Na2W2O7 (Cmc21) by DFT-HSE06 -> theoretical band gap 3.56 eV